* 3C-SiC, interstitial H diffusion, q=+1: hybrid DFT (HSE06) (remark: this method missed its lab check) migration barrier (in all three dimensions) 0.58 eV